crystal, case, method, remark, ¹⁷O C_Q [MHz], electric field gradient asymmetry parameter
reduced-density amorphous InGaZnO₄ (ρ = 5.53 g cm⁻³), "O atom (bonded to 1 In, 1 Ga and 1 Zn; 2.74 Å from the defect) at an O vacancy holding one H (charge -1; as H on metal; the missing O was bonded to 2 In and 1 Ga; nearest metals Ga at 2.0 Å, In at 2.6 Å, In at 2.9 Å, Ga at 2.9 Å and Zn at 3.3 Å)", r²SCAN, "such values missed their lab check; a learned potential made the glass; metals trap two of the electrons, and in HSE06 such forms are almost never as stable as charge +1", -3.41, 0.83